Simulation summary

With SOGGA, we obtain for a neutral La vacancy (8-fold site) in La3Ir3Ga2 [P21/m] (32-atom cell) a density of states within about 0.4 eV of the Fermi energy of 0.639 states/eV per atom.